Simulation summary

r2SCAN+SOC predicts that the (010) surface of ScPtGa in Pnma (8.7 Å film) has an electronic DOS in a window of about ±0.2 eV centered on the Fermi energy of 0.493 states/eV per atom.

MACE-MPA-0 (machine-learned potential) gives BiSb₃TeS₅ in Pm, #6 an atomic volume of 29 Å^3/atom.

PBEsol predicts that a Cd-on-In substitution in In₂MnTeO₈ in Cmmm, #65 (substitution level 1/4) has a substitutional energy of 2.4 eV.

r2SCAN predicts that a neutral Tl vacancy in thallium tin trichloride in R3c, #161 (simulation box of 30 atoms) (remark: doubtful: it relaxed to a cell whose proportions differ from the given one's by over 8%) has a net magnetic moment of the simulation cell (spin only) of 0.778 μ_B and a maximum site-projected spin moment of 0.183 μ_B.

r2SCAN gives a neutral Na vacancy (next to 6 Se) in NaZnSeH in R-3m (32-atom cell) an average outward displacement of the defect's nearest neighbors of 0.048 angstrom and a maximum host-atom displacement of 0.080 angstrom.

MACE-MPA-0 (machine-learned potential) predicts that Sc₄SnGeO₄ in Cmmm, #65 has a Debye characteristic temperature from elastic data of 320.6 K.

PET-OMat-S (machine-learned potential) predicts that Sc₆ZnSe₅ in C2/m, #12 has a bulk modulus B of 73 GPa.

LDA predicts that a neutral C vacancy in Si₅C in P3̄m1, #164 (36-atom host supercell, Si-rich regime) (remark: doubtful: it includes the strain energy of another functional's geometry) has an energy of formation of 0.9 eV.

PBEsol predicts that the (001) surface of ZrCo4P2 in P42/mnm (3.5 Å film) has a work function of 4.5 eV.

PBEsol predicts that a Bi-on-In substitution in indium disilicate in Fd3̄m, #227 (substitution level 1/8) has a substitutional energy of 1.6 eV.

mBEEF predicts that a Cd-on-Ca substitution in CaTl₂O₄ in Cmcm, #63 (substitution level 1/6) (remark: doubtful: it includes the strain energy of another functional's geometry) has a substitutional energy of 4.5 eV.

PBEsol+DMFT gives pyrite-type palladium pernitride in Pa3̄, #205 a largest paramagnetic-state d-shell local moment at long times of 0.031 μ_B and a largest unscreened (instantaneous) d-shell local moment of 0.926 μ_B.

PBEsol predicts that the Zr₂GaC(112̄0) surface in R3̄m, #166 (9.9 Å thin film) has a work function of 3.2 eV.

HSE06 gives a (001) film of ZrWSi (about 8 Å thick (on the ordered crystal's own axes), with Ta for the outermost Zr) a work function of 4.8 eV.

PET-OMat-S (machine-learned potential) predicts that a neutral Ga vacancy in Fe5GaAl2 in I4/mmm (32-atom cell, from the pure elements) has an energy of formation of 2.0 eV.

r2SCAN+SOC predicts that Au3In4Sn2 in I-4m2 (remark: doubtful: it includes the strain energy of another functional's geometry) has a ΔHf of -0.3 eV/atom.

TPSS gives an In-on-Sn substitution in Mg₇Sn in I4/mmm, #139 (substitution level 1/9) an electronic DOS in a window of about ±0.4 eV centered on the Fermi energy of 0.395 states/eV per atom.

HSE06 predicts that the CaHgO₂(112̄0) surface in P6₃/mmc, #194 (8.9 Å thin film) has a theoretical Eg of 3.7 eV.

HISS gives a Zn-on-Si substitution in NbSiSe in P4/nmm, #129 (substitution level 1/8) an electronic DOS in a window of about ±0.4 eV centered on the Fermi energy of 0.295 states/eV per atom.

vdW-DF gives the TaNbC₂(001) surface in I4₁/amd, #141 (8.9 Å thin film) an electronic DOS in a window of about ±0.2 eV centered on the Fermi energy of 0.364 states/eV per atom.

PBEsol predicts that a Bi-on-Te substitution in Cd₂SeTe in I4̄2d, #122 (substitution level 1/8) (remark: doubtful) has a net magnetic moment of the simulation cell (spin only) of 0.335 μ_B and a maximum site-projected spin moment of 0.089 μ_B.

r2SCAN-L gives CaMgIn in P6̄2m, #189 (remark: doubtful) an electronic DOS in a window of about ±0.2 eV centered on the Fermi energy of 0.566 states/eV per atom.

r2SCAN+SOC gives an O-on-F substitution in PtAgF₆ in P3̄1c, #163 (2.78% O substitution) an electronic DOS in a window of about ±0.4 eV centered on the Fermi energy of 0.575 states/eV per atom.

HISS predicts that a Pd-on-Cu substitution (site 2 of 2) in SrCu in P6₃/mmc, #194 (substitution level 1/16) has an electronic DOS in a window of about ±0.4 eV centered on the Fermi energy of 0.465 states/eV per atom.